{"compound": "Ba2Ca4Sr3Mg3", "space_group": "C2/m, monoclinic", "method": "PET-MAD-S 1.6 (machine-learned potential)", "ΔEf [eV atom⁻¹]": 0.00}
{"compound": "S", "space_group": "Cmme", "method": "BEEF-vdW", "softest optical mode frequency at q = 0 (negative if unstable) [cm-1]": 49.26}
{"compound": "PtCd2In", "space_group": "P4/mmm, tetragonal", "method": "HISS", "DOS near EF (about ±0.2 eV) [states/eV per atom]": 0.220, "mean Fermi velocity ⟨vF⟩ [10⁵ m/s]": 13.85}
{"compound": "CuHfSn", "space_group": "P6_3mc, hexagonal", "system": "in the CuTiSn lattice", "method": "HISS", "calculated energy gap [eV]": 0.00}
{"compound": "MgZr2Rh", "space_group": "P4mm", "system": "+0.5% uniaxial strain along [110]", "method": "PBEsol+DMFT", "maximum PM-phase persistent d-shell moment [μ_B]": 0.038, "instantaneous d-shell moment (maximum over sites) [μ_B]": 1.131, "quasiparticle mass renormalisation": 1.018}
{"compound": "V2RhGa", "space_group": "P4/mmm, tetragonal", "method": "MS-PBEl", "remark": "doubtful", "mean Fermi velocity ⟨vF⟩ [10⁵ m/s]": 3.195}
{"compound": "CsMg4PAs2", "space_group": "P4/mmm", "system": "at 3 GPa", "method": "MACE-MPA-0 (machine-learned potential)", "remark": "without LO-TO splitting", "highest-frequency Γ mode without LO–TO splitting [cm-1]": 306}
{"compound": "NaInS2", "space_group": "P-3m1, trigonal", "method": "LDA", "harmonic average of the effective mass of holes over crystal directions [mₑ]": 0.678}
{"compound": "L12 Pt3Sn", "space_group": "Pm-3m, cubic", "system": "-1% (001) biaxial strain", "method": "r²SCAN", "ρ_calc [g/cc]": 18.06, "mean NN distance [angstrom]": 2.818, "minimum first-shell coordination distance d_min of Pt [angstrom]": 2.818, "longest center-to-vertex distance in the Pt coordination polyhedron [angstrom]": 2.850, "lattice strain Δd/d0 of the (001) planes [%]": 1.276}
{"compound": "Y2AuZn", "space_group": "Pm, monoclinic", "method": "r2SCAN+SOC", "DOS near EF (about ±0.2 eV) [states/eV per atom]": 0.664, "mean Fermi velocity ⟨vF⟩ [10⁵ m/s]": 3.169}
{"compound": "HfSn2S4Se2", "space_group": "P-3m1, trigonal", "method": "PET-OMat-S+D3(BJ) (machine-learned potential)", "cell volume per atom [Å3/atom]": 23.4}
{"compound": "MgCd2ZnTe4", "space_group": "Pmm2", "method": "LDA", "remark": "doubtful: it includes the strain energy of another functional's geometry", "ΔEf [eV atom⁻¹]": -0.46}
{"compound": "SrNiRuGe2", "space_group": "I-4m2", "method": "PBEsol", "bulk modulus B0 [GPa]": 90}
{"compound": "Ga2S5", "space_group": "C2/m, monoclinic", "method": "HSE06+D3(BJ)", "CBM effective mass [mₑ]": 0.32}
{"compound": "Cs3H2F", "space_group": "P-3m1", "method": "PBEsol", "static dielectric constant ε0": 9.8}
{"compound": "SrAl2Te4", "space_group": "I422, tetragonal", "system": "-1.5% (001) biaxial strain", "method": "r²SCAN", "remark": "without LO-TO splitting", "highest-frequency Γ mode without LO–TO splitting [cm-1]": 352}
{"compound": "Mg4SeTe3", "space_group": "R3m, rhombohedral", "method": "PBEsol", "static dielectric constant ε0": 7.9}
{"compound": "HfZrS3Se", "space_group": "Pm, monoclinic", "method": "LDA", "cell volume per atom [Å3/atom]": 21.6}
{"compound": "MgWPd6", "space_group": "P4/mmm, tetragonal", "method": "optB86b-vdW", "cell volume per atom [Å3/atom]": 15.0}
{"compound": "YAgSeS", "space_group": "P3m1, trigonal", "system": "-0.5% (0001) biaxial strain", "method": "HSE06", "calculated energy gap [eV]": 2.60}
{"compound": "Hf2SnSiO8", "space_group": "Cmm2, orthorhombic", "method": "HSE06+BSE", "binding energy Eb of the lowest-energy direct exciton [eV]": 0.561, "refractive index at 589 nm including excitonic effects": 2.034}
{"compound": "Na2LiRhCl6", "space_group": "R3, rhombohedral", "method": "DD-r2SCANH", "calculated direct gap Eg,dir [eV]": 5.646}
{"compound": "Al2In2PAsSb2", "space_group": "Fmm2, orthorhombic", "system": "uniaxial [100] strain of +1%", "method": "HSE06", "softest optical mode frequency at q = 0 (negative if unstable) [cm-1]": 65.03}
{"compound": "AuCd5", "space_group": "P-62m, hexagonal", "method": "r²SCAN", "DOS near EF (about ±0.2 eV) [states/eV per atom]": 0.194, "intraband plasma frequency ωp (isotropic average) [eV]": 7.131, "ħω_p,ab [eV]": 6.755, "c-axis Drude plasma frequency [eV]": 7.830, "orientation-averaged ρλ product [10⁻¹⁶ Ω m²]": 14.06, "(ρλ)_ab [10⁻¹⁶ Ω m²]": 15.06}